Q: What does PBEsol ΔSCF on r²SCAN+rVV10 geometries give for a Cl atom (in Cl5Si2; bonded to Si; accepting an H bond from S; one of 5 alike) of the adsorbed product of the step S-H* + Si2Cl6 → S-Si(SiCl3)Cl2* + HCl (SiCl3 = trichlorosilyl) on zb-ZnS(110) with one H2S per outermost Zn, 1/3 dissociated into SH + H (coverage 0.82 per nm²) (remark: not checked against measurements; the surface is metastable, as it has a lower form; the product may have lower forms)?
A: The Cl 2p3/2 binding energy shift relative to Cl bonded to Si in gas-phase Si2Cl6 is -1.70 eV.

Task: estimate the r²SCAN ΔSCF on r²SCAN+rVV10 geometries result for a Cl atom (bonded to Si of the surface) of reacted ClF3 (split into Cl (on Si), 2 × F (on Si) and Cl2FSi (with Cl2Si from the slab, with no bond to the surface)) on Cl/Si(111) (1 ML, one Cl on each top Si) (coverage 0.87 per nm²) (remark: not checked against measurements; other products may be lower).
Answer: shift in Cl 2p3/2 core ionisation energy relative to chlorine attached to 3 F in ClF3 gas -8.36 eV, Cl 2p3/2 initial-state shift vs. Cl bound to 3 F in ClF3(g) -5.15 eV and Cl 2p3/2 BE shift due to final-state effects, referenced to Cl with 3 bonded F neighbors in ClF3 vapor -3.21 eV

Q: What does r²SCAN ΔSCF on r²SCAN+rVV10 geometries give for a Cl atom (bonded to 3 Ta of the surface) of the adsorbed product of the step WCl5 → WCl4* + Cl* on bare Ta(110) (coverage 0.81 per nm²) (remark: not checked against measurements; the product may have lower forms)?
A: The ΔBE(Cl 2p3/2) vs. Cl bonded to H in HCl(g) (adsorbate-free surface work function Φ added) is -2.69 eV, the Cl 2p3/2 BE shift, initial-state part (adsorbate-free surface WF added, reference: Cl bonded to H in gas-phase HCl) is 1.57 eV and the Cl 2p3/2 BE shift due to final-state effects, referenced to Cl bound to H in HCl vapor (WF of the adsorbate-free surface added to the BE) is -4.26 eV.

Q: What does r²SCAN ΔSCF on r²SCAN+rVV10 geometries give for a Cl atom (bonded to Ti; one of 2 alike) of intact adsorbed TiCl4 on clean (001) face of HfO2 in the monoclinic phase (coverage 0.95 per nm²) (remark: not checked against measurements; the surface is metastable, as it has a lower form; at best metastable, as a reacted form is lower)?
A: The Cl 2p3/2 binding energy shift relative to Cl bonded to Ti in gas-phase TiCl4 is -1.57 eV, the initial-state contribution to the Cl 2p3/2 core-level shift relative to Cl bonded to Ti in gas-phase TiCl4 is -0.41 eV and the final-state relaxation contribution to the Cl 2p3/2 chemical shift from chlorine bonded to titanium in the free TiCl4 molecule is -1.16 eV.

Task: estimate the r²SCAN ΔSCF on r²SCAN+rVV10 geometries result for a Cl atom (in AlCl2; bonded to Al) of reacted AlCl3 (split into AlCl2 (on Ga and N) and Cl (on Ga)) on clean GaN(10-10) slab (coverage 1.01 per nm²) (remark: not checked against measurements; other products may be lower).
Answer: Cl 2p3/2 binding energy shift relative to Cl bonded to Al in gas-phase AlCl3 -2.01 eV, initial-state contribution to the Cl 2p3/2 core-level shift relative to Cl bonded to Al in gas-phase AlCl3 -0.34 eV and final-state relaxation contribution to the Cl 2p3/2 chemical shift from chlorine bonded to aluminum in the free AlCl3 molecule -1.67 eV

Q: What does r²SCAN ΔSCF on r²SCAN+rVV10 geometries give for a Cl atom (bonded to Nb; Cl-Nb 2.32 Å; one of 4 alike) of intact adsorbed NbCl5 on (101) surface of α-cristobalite SiO2 bearing 2.4 trimethylsiloxy and 2.4 OH groups per square nanometer (coverage 0.61 per nm²) (remark: not checked against measurements; one of several forms of this termination)?
A: The Cl 2p3/2 BE shift from the 5-atom average of Cl bonded to Nb in gas-phase NbCl5 is -1.97 eV, the initial-state contribution to the Cl 2p3/2 XPS shift relative to Cl bonded to Nb in the isolated NbCl5 molecule, averaged over 5 such atoms is -1.05 eV and the final-state component of the Cl 2p3/2 core-level shift (CLS) vs. Cl bonded to Nb in gas-phase NbCl5, mean of 5 such atoms is -0.92 eV.

Q: What does RPBE ΔSCF on r²SCAN+rVV10 geometries give for a Cl atom (in Cl3Hf; bonded to Hf; one of 2 alike) of reacted HfCl4 (split into Cl3Hf (on O and W) and Cl (on W)) on half-monolayer (2×1) phase of O in triply coordinated sites on W(110) (coverage 0.88 per nm²) (remark: not checked against measurements; other products may be lower)?
A: The ΔBE(Cl 2p3/2) vs. Cl bonded to Hf in HfCl4(g) (adsorbate-free surface work function Φ added) is -2.45 eV.

Task: estimate the RPBE ΔSCF on r²SCAN+rVV10 geometries result for a Cl atom (bonded to Mo; Cl-Mo 2.29 Å) of intact adsorbed MoCl5 on Ir(111) surface with a 1/4 ML (2×2) oxygen overlayer in fcc hollow sites (coverage 0.98 per nm²) (remark: not checked against measurements; may be in another magnetic state; at best metastable, as a reacted form is lower; a bond of the surface opens).
Answer: ΔBE(Cl 2p3/2) vs. Cl bonded to H in HCl(g) (adsorbate-free surface work function Φ added) -4.59 eV